Computed values

Calculations on [Zr(CO3)(OH)2(H2O)3] in aqueous solution (pentagonal bipyramidal, singlet, ligand bound by 2 O; ligand, in any protonation state: carbonate) with ωB97M-V/SMD//B3LYP-D4 with no outer waters yield a HOMO energy of -10.212 eV, a LUMO energy (may be a diffuse state) of 0.548 eV, a continuum solvation energy of -276.6 kJ/mol and a dipole moment of 21.64 D.
With PBEsol on rescaled r²SCAN geometries, we obtain for brittle cleavage along a (111) sheet of Te solutes occupying Cu lattice sites in cubic Cu (Fm-3m) (1 Te per 4 primitive in-plane unit cells (planar density 4.52 × 10¹⁴ cm⁻²), electrically neutral cell, fracture plane between layers initially 2.06 Å apart) (remark: not checked against measurements) a relaxed work of separation (both faces together) of 1.399 J/m².
With rev-vdW-DF2, we obtain for the reaction Rh(cod)(Cp)* + O* → Rh(cyclo[CH2CH2CHCHCH2CHCHCH])(Cp)* + OH* on Rh(111) precovered with 7.6 O per nm² (1.57 nm² cell, cod: 1,5-cyclooctadiene) (remark: the layer rearranges into a higher form than its reference, and a lower one may exist; the search may have missed a lower arrangement of the layer) a C-H distance in the transition state (breaking bond) of 1.37 Å, a H-O distance in the transition state (forming bond) of 1.21 Å, a magnitude of the transition state's imaginary frequency (rigid slab) of 1210 cm-1, a net Bader charge on the adsorbate in the transition state of 0.05 e and a zero-point correction to the forward barrier of -0.13 eV.
Calculations on a free-standing (011) film of 5 cation layers cut from monoclinic (P21/c) ZrO2 (bare) with r²SCAN+rVV10 (remark: the same calculation in HSE06 missed its lab check; the k-mesh can miss a band edge) yield an ionisation energy (from the bulk band edge, face with the higher vacuum level) of 6.72 eV and an ionisation energy (from the bulk band edge, face with the lower vacuum level) of 6.34 eV.
With r²SCAN+rVV10 on rev-vdW-DF2 geometries, we obtain for an ordered monolayer of the sulfonic acid C8H18O3S (R-SO3H → RSO3* + ½ H2, R = octyl) on pristine Ru(0001) (3.17 × 10¹⁴ molecules/cm², 1 per cell) (remark: this kind of calculation missed its lab check; such changes were mostly too negative) a change in work function on coating of -2.50 eV.
Calculations on the reaction Si2Cl6(g) → Si2Cl5* + Cl* (dissociative adsorption) at two neighbouring rebonded atoms at a step's foot (bare Si and bare Si) on otherwise H-covered Si(001)-(2×1) with SB steps (rebonded) (A = 4.73 nm² per surface cell) with RPBE//r²SCAN+rVV10 (remark: r2SCAN+rVV10 missed its lab check on barriers; a higher saddle may lie on the way; the saddle covers only part of the step) yield an activation barrier (from the adsorbed state) of 0.62 eV, a transition-state energy (relative to the separated reactants) of 0.75 eV, a reverse barrier of 2.38 eV and an overall barrier (largest rise from any state to a later one) of 0.75 eV.
Calculations on the aqueous oxidation of the Si-Si bond of SiH2-Si on an edge of a ten-atom cage cut from silicon and capped with H, as on a (100) face (a cluster model of silicon) by peracetic acid (3 further explicit waters, etchant at 1 mol/L, one-step oxidation) with ωB97M-V/C-PCM//B3LYP-D4 (remark: this method missed its lab check; the change with temperature is unreliable) yield a log10 of the Eyring rate per bond in s⁻¹ (80 °C, 1 mol/L of etchant) of -9.1.
Calculations on the gas-phase dissociation 2-C5F8⁻ → CF3CFCCCF3⁻ + F (parent molecule: octafluoro-2-pentyne) with ωB97M-V//ωB97X-D3(BJ) (remark: not checked against measurements) yield a dissociation energy at 0 K of 2.62 eV.
Calculations on the reaction MoCp2Cl* → MoCp2* + Cl* on Mo(110) with rev-vdW-DF2 (remark: this method puts whole depositions too far uphill) yield a reaction energy (each species adsorbed separately) of -0.26 eV.
With r²SCAN+rVV10, we obtain for the reaction Hf(NMe2)4 → C8H23HfN4* + H* (by C-H scission; Hf(NMe2)4 = tetrakis(dimethylamido)hafnium) at a full inhibitor layer of butyl(dimethylamino)dimethylsilane (bound by SiMe2(nBu)(NMe2) → SiC8H20N* + ½ H2; 2.0 per nm²), less one molecule per cell, on bare W(110) surface (A = 1.48 nm² per cell) (remark: not checked against measurements) a transition-state energy (relative to the separated reactants) of -0.17 eV, an activation barrier (from the adsorbed state) of 0.70 eV and a shift of the transition-state energy by the inhibitor (inhibited less uninhibited surface, each at its best site) of 3.45 eV.
With ωB97X-D3(BJ), we obtain for gaseous AuMe2⁺ (singlet, cation of: dimethylgold) a Hirshfeld charge on the Au atom of 0.67 e and a Hirshfeld charge on each methyl ligand of 0.17 e.
Calculations on a substitutional Ir impurity at the Ga site (Ir_Ga) in monoclinic InGaZnO4 (P2/m) (Ga and Zn ordered in rows, charge +1, spin 1/2, about Cs symmetry, nucleus: Zn with 4 O at 1.95 to 2.05 Å, 3.45 Å from the atom with the most spin, mean of 2 alike) with r²SCAN on HSE06 geometries yield a quadrupole coupling eQVzz/h of ⁶⁷Zn of 17.0 MHz and a net spin on the atom (in its Voronoi cell) of 0.009 electrons.
With HSE06-D3(BJ)//r²SCAN+rVV10, we obtain for the reaction Mg* + 2 Cl* + 2 HCOOH(g) → Mg vacancy + Mg(HCOO)2(g) + 2 HCl(g) at a top Mg atom (originally bonded to 5 Cl) on (10-14) MgCl2 surface (surface area of 1.56 nm² per cell) (remark: r2SCAN+rVV10 missed its lab check on which materials etch) an overall reaction energy per atom removed of 3.11 eV.
With HSE06-D3(BJ)//r²SCAN+rVV10, we obtain for an inhibitor layer of ethanethiol (bound by EtSH + OH* → C2H5S* + H2O) on non-crystalline HfO2 with 6.7 surface OH groups per square nanometer (A = 1.19 nm² per cell) (remark: r2SCAN+rVV10 missed its lab check on layers' densities and losses; one patch of a glass that a learned potential made) a reaction energy per added molecule (from 0 to 0.8 per nm²) of -0.23 eV, a reaction energy per added molecule (from 0.8 to 1.7 per nm²) of -0.22 eV, a reaction energy per added molecule (from 1.7 to 2.5 per nm²) of -0.25 eV, a reaction energy per added molecule (from 2.5 to 3.3 per nm²) of -0.06 eV and a reaction energy per added molecule (from 3.3 to 4.2 per nm²) of 0.35 eV.
With r²SCAN + T-matrix and Boltzmann transport, we obtain for a substitutional Se impurity at the P site (Se_P) in InP (defect charge +1, concentration 1e20 cm⁻³, carrier-phonon scattering not included) (remark: this method missed its lab check on dopants that give free carriers; the defect's scattering is probably a little low) a lattice thermal conductivity at 300 K (with only the defect's force-constant change) of 41.4 W/(m K).
Calculations on As solute atom at an N lattice site near the I1 SF on (0001) of hexagonal GaN (P6_3mc) (in the q = 0 charge state) with DFT-r2SCAN (remark: not checked against measurements) yield a segregation energy (on the site nearest the fault plane, negative if bound) of -0.060 eV and a change in the fault energy per 1% of sites (estimated for a dilute random solution) of -1.4 mJ/m².
With DFT-PBEsol, we obtain for Sr3In11 (Immm) (r2SCAN structure, axes a < b < c) a ballistic conductance per area (across the (111) plane) of 0.372 ×10¹⁵ S/m².
Calculations on gaseous [MgI2]2 with PBE0-D3(BJ) yield a dipole moment of 0.01 D, a HOMO energy of -7.48 eV, a computed HOMO-LUMO gap of 5.71 eV, a zero-point energy of 11.1 kJ/mol, a standard entropy at 298 K of 469 J/(mol K) and a harmonic wavenumber of the strongest infrared band of 379 cm-1.
Calculations on C on Ge's site next to interstitial H in diamond-cubic Ge (Fd-3m) (net spin 1 μB at charge 0 and 0 μB at charge -1, in a metastable form at charge -1) with DFT-r2SCAN (remark: such values missed their lab check) yield an emission width at 0 K (hole capture at charge -1) of 0.13 eV.
Calculations on F_i defect in amorphous Ga-Zn oxide, cation ratio Ga:Zn = 5:1 (site of a twofold-coordinated fluoride anion at charge -1, F–Ga distances of 1.94 and 2.02 Å, Fermi energy at the conduction band edge, with respect to ½F2) with HSE06 (relaxed in HSE06) (remark: a learned potential made the glass; not checked against measurements; one site in one model) yield a formation energy (charge -1) of -3.70 eV.
Calculations on a two-atom system of uncharged Os and Bi in free space (lowest electronic state found, relative to the separated-atom limit) with scalar-relativistic LDA (remark: not checked against measurements) yield an interaction energy (1 Å apart) of 370.9 eV and an interaction energy (1.1 Å apart) of 236.9 eV.
With transition-state theory on r²SCAN+rVV10, we obtain for the reaction Si-N + H2S → Si-SH + H-N of one molecule with one Si-N bond in vitreous Si3N4 (for one representative 1.74 Å Si–N bond, attacked Si coordinated by 4 N, leaving N by 3 Si, at 109° and 130° to the breaking bond) (remark: not checked against measurements; a learned potential made the glass; other bonds change too; includes the molecule's move from another atom, where it may react more easily; the attacked bond doesn't fully break; no tunnelling or back reaction) a log10 of the prefactor in s⁻¹ (including the zero-point term, 25 °C) of 15.4, a log10 of the rate constant in s⁻¹ (once the molecule is beside the bond, 400 °C) of 7.4, a log10 of the prefactor in s⁻¹ (including the zero-point term, 400 °C) of 14.3, a log10 of the rate constant in s⁻¹ (once the molecule is beside the bond, 900 °C) of 10.0 and a log10 of the prefactor in s⁻¹ (including the zero-point term, 900 °C) of 13.9.
With PBE0-D3(BJ), we obtain for the gas-phase reaction V(OMe)4 → VH(OMe)3 + HCHO a magnitude of the transition state's imaginary frequency of 97 cm-1, a C-H distance in the transition state (breaking bond) of 2.101 Å, a V-O distance in the transition state (breaking bond) of 2.595 Å and a V-H distance in the transition state (forming bond) of 1.661 Å.
With ωB97M-V/SMD//B3LYP-D4 with no outer waters, we obtain for [TaCl5(H2O)] in aqueous solution (singlet octahedral complex) an intrinsic atomic orbital charge on Ta of 1.38 e, a mean intrinsic atomic orbital charge per Cl ligand of -0.33 e, an intrinsic atomic orbital charge on the water ligand of 0.25 e and an intrinsic atomic orbital charge on the most positive H of 0.462 e.
With r²SCAN with HSE06 band edges + a polaron self-interaction correction, we obtain for interstitial As in rutile TiO2 (P42/mnm) (in the growth that favours it most, with chemical potentials relative to the elements of 0 eV for As) (remark: a lower state may be missing; not checked against measurements) a formation energy with Fermi level at valence band top (charge 0) of 5.40 eV.
With a collision-limit estimate on ωB97M(2)//PBE0-D3(BJ) with Lindemann falloff, we obtain for the gas-phase reaction Ru(EtCp)2 → Ru(EtCp) + EtCp (remark: not checked against measurements; far from the other functionals) a log10 of an upper bound on the rate constant in s⁻¹ (300 °C, in 100 Pa of N2) of -35.1.
Calculations on the reaction Mo(N(CH3)2)2(NH3)* → Mo(HN(CH3)2)(N(CH3)2)(NH2)* on Mo/N-terminated β-Mo2N(001) with harmonic transition-state theory on r²SCAN+rVV10//rev-vdW-DF2 (remark: the same calculation in rev-vdW-DF2 missed its lab check on barriers; close to its periodic image, so may depend on the cell's size; further bonds break past the saddle) yield a log10 of the forward rate constant in s⁻¹ (200 °C) of 0.6, a log10 of the forward rate constant in s⁻¹ (300 °C) of 2.7, a log10 of the forward rate constant in s⁻¹ (400 °C) of 4.2 and a log10 of the backward rate constant in s⁻¹ (300 °C) of 3.2.
Calculations on Ca:ZrO2, tetragonal P42/nmc, 3.12% cation-site substitution with 1.56% compensating and 3.12% additional uncompensated O-site vacancies (zero pressure, one Zr31CaO61 SQS) with DFT-PBEsol (remark: the same calculation in r2SCAN+rVV10 missed its lab check) yield a mean static permittivity (at fixed strain) of 49.8, a lowest principal static permittivity (at fixed strain) of 21.8, a middle principal static permittivity (at fixed strain) of 57.1 and a highest principal static permittivity (at fixed strain) of 70.6.
Calculations on cyclo[CH(SiI)CHCHCHCH] adsorbed on Si-terminated C54-TiSi2(111) with rev-vdW-DF2 (remark: this method missed its lab check; some starts fell apart, so it may be short-lived) yield a formation energy (against HI(g), SiH4(g), CH4(g) and H2(g)) of 4.33 eV.
With rev-vdW-DF2//r²SCAN+rVV10, we obtain for the reaction O-H* + SiMe(NMe2)3 → O-SiMe(NMe2)2* + HNMe2 (SiMe(NMe2)3 = tris(dimethylamino)(methyl)silane) on SiOCH model surface of methylated a-SiO2 (2.8 Si-CH3/nm², 1.4 OH/nm²) (A = 1.45 nm² per cell) (remark: r2SCAN+rVV10 missed its lab check on barriers; one patch of a glass that a learned potential made; the slab may have a lower form) an activation barrier (from the adsorbed state) of 0.57 eV and a transition-state energy (relative to the separated reactants) of -0.27 eV.
With ωB97X-D3(BJ), we obtain for gaseous MoCl4⁺ (doublet, cation of: molybdenum tetrachloride) a Hirshfeld charge on the Mo atom of 0.78 e, a Hirshfeld charge on each Cl atom of 0.06 e, a Hirshfeld spin population on the Mo atom of 0.73 and a Hirshfeld spin population on each Cl atom of 0.07.
Calculations on the dissociation of an isolated SbS2 molecule into SbS and S⁻ upon capture of a free electron with r²SCAN-D4//ωB97X-D3(BJ) (remark: not checked against measurements) yield a thermochemical threshold energy at 0 K of 0.58 eV.